compound & space group & system & measured & functional & remark & result \\
\hline
monoclinic Si$_{2}$GeO$_{6}$ & C2, No. 5 & - & - & PBEsol & - & average nearest-neighbor distance around Ge (CN = 4) 1.741 angstrom; average nearest-neighbor distance around Si (CN = 4) 1.628 angstrom \\
monoclinic Co$_{4}$Zr$_{6}$GeSi$_{5}$ & Cm, No. 8 & vanadium atom occupying a zirconium lattice site (site 5 of 6), 16.7% V substitution & - & LDA & - & density of states within about 0.4 eV of the Fermi energy 0.723 states/eV per atom \\
(10$\bar{1}$0)-oriented hexagonal Cu$_{5}$W surface & P6$_{3}$22, No. 182 & thickness t = 3.9 Å & - & r²SCAN & - & WF 4.12 eV \\
AlGaF6 & R-3 & neutral F interstitial, 32-atom cell, from the pure elements & - & SevenNet-l3i5 (machine-learned potential) & - & E$_{f}$ 1.56 eV \\
monoclinic HgZn$_{5}$S$_{6}$ & Pm, No. 6 & - & - & PBE0 & - & theoretical E$_{g}$ 3.21 eV \\
orthorhombic boron nitride (BN) & Fmm2, No. 42 & - & - & LDA & - & directional harmonic mean hole mass ⟨1/m$_{h}$*⟩⁻¹ 0.908 m₀ \\
rhombohedral Ni$_{2}$Fe$_{3}$ & R$\bar{3}$m, No. 166 & - & Fe0.6Ni0.4 (alloy, Fm-3m): ordered moment 2.44 μB (polycrystal, for Fe, 298 K, disordered, neutron scattering) & PBEsol & - & density of states within about 0.2 eV of the Fermi energy 1.146 states/eV per atom; spin polarization near E$_{F}$ -64.56 %; largest single-site spin moment (m$_{max}$) 2.626 μB \\
Al3B2P2As3 & R3m & (11-20) surface, 7.5 Å film & - & PBE & - & mean nearest-neighbour distance 2.164 angstrom; geometric slab thickness excluding atomic radii 6.551 angstrom; shortest interatomic distance d$_{min}$ 1.915 angstrom \\
(100)-oriented tetragonal AgSrSeF surface & P4/nmm, No. 129 & thickness t = 8.4 Å & - & HSE06@PBE & - & valence band maximum below the vacuum level 4.40 eV \\
ThSiO4 & I41/amd & (110) surface, 10.1 Å film & - & r2SCAN+SOC & doubtful: it includes the strain energy of another functional's geometry & E$_{surf}$ 1.25 J m-2 \\
rhombohedral Mg$_{3}$CaTe$_{8}$ & R$\bar{3}$, No. 148 & - & - & PBE & - & electron effective mass m* 0.56 m₀ \\
FeCoB & Ima2 & (010) surface, 7.6 Å film & - & PBE & - & magnetic moment per atom 1.11 μB per atom \\
Hf3S5Te & - & neutral Hf vacancy (6-fold site) in a sheet, 27-atom cell, from the pure elements & - & RPBE & doubtful: it includes the strain energy of another functional's geometry & E$_{f}$ 5.85 eV \\
(110)-oriented tetragonal Pb$_{2}$SSe surface & P4/mmm, No. 123 & thickness t = 12.2 Å & - & WC & - & valence band maximum below the vacuum level 4.55 eV \\
cubic Si$_{4}$GeC$_{3}$ & P$\bar{4}$3m, No. 215 & - & - & PBE & - & volume per atom 13.0 Å³/atom \\
HfZrN2 & P-6m2 & (11-20) surface, 9.5 Å film & - & WC & - & WF 3.22 eV \\
monoclinic Zn$_{2}$SiGeN$_{4}$ & Pc, No. 7 & - & - & PET-OMat-S (machine-learned potential) & - & G$_{H}$ 104.6 GPa; Young's modulus E in the Hill approximation 261.5 GPa; frequency of the highest optical mode at Γ in the computed cell 838.6 cm-1; VRH Poisson's ratio 0.250; longitudinal acoustic velocity (polycrystalline average) 7.653 km s⁻¹; v$_{t}$ (polycrystal) 4.419 km s⁻¹ \\
Pb6S5Se & P2/m & Ge substituting for Pb (site 1 of 4), 1 in 12 & - & optB88-vdW & - & theoretical widest DOS gap near the Fermi level E$_{F}$ 0.521 eV; theoretical E$_{gap}$ (HOMO-LUMO) 0.521 eV \\
(10$\bar{1}$0)-oriented rhombohedral YLu surface & R$\bar{3}$m, No. 166 & thickness t = 7.0 Å & - & PBE & - & density of states within about 0.2 eV of the Fermi energy 1.931 states/eV per atom \\
trigonal Ga$_{2}$InSc$_{3}$N$_{6}$ & P3m1, No. 156 & neutral $\mathrm{V_{Ga}}$ center (site 1 of 2), 48-atom simulation cell, with respect to the elemental phases & - & PBEsol & doubtful & E$_{f}$ 5.65 eV \\
tetragonal iron(II) sulfide (FeS) & P4/nmm, No. 129 & two-dimensional crystal, thickness of 5 layers & - & LDA & doubtful & density of states within about 0.2 eV of the Fermi energy 0.539 states/eV per atom \\
Zr4S6TeSe & - & sheet & - & PBEsol & - & unit-cell parameter a 3.671 angstrom; unit-cell edge length b 6.360 angstrom; mean nearest-neighbour distance 2.572 angstrom; distance between the outermost atomic planes 3.350 angstrom; average nearest-neighbor distance around Se (CN = 3) 2.683 angstrom; average nearest-neighbor distance around Te (CN = 3) 2.899 angstrom \\
hexagonal W$_{2}$TaN$_{3}$ & P$\bar{6}$m2, No. 187 & neutral $\mathrm{V_{N}}$ center (next to 3 Ta and 3 W), 24-atom supercell & - & LDA & - & density of states within about 0.4 eV of the Fermi energy 0.394 states/eV per atom \\
tetragonal GeCS$_{4}$ & I$\bar{4}$, No. 82 & $\mathrm{In_{Ge}}$ center, 1 of 5 replaced & - & WC & doubtful: the moment doesn't fit the electron count, so bands are partly filled on this k-mesh & theoretical widest DOS gap near the Fermi level E$_{F}$ 1.788 eV; theoretical E$_{gap}$ (HOMO-LUMO) 0.000 eV \\